DFT results

Task: estimate the a mean-field microkinetic model on rev-vdW-DF2 (worse than guessing on published processes) result for Rh growth on Rh(111) by thermal ALD, half-cycle A: RhH(PF₃)₄, half-cycle B: O₃ (doses: 10 Pa for 2 s then 100 Pa for 10 s, with 5 s purges) (remark: this model missed its lab check; no growth of Rh, with solid RhO2 favoured; that may be false, as this functional puts deposition too far uphill; the precursor alone deposits more if its residues can form a compound).
Answer: net growth per cycle (GPC) of Rh at 300 °C 0.10 atoms/nm² and net growth per cycle (GPC) of Rh at 400 °C 0.063 atoms/nm²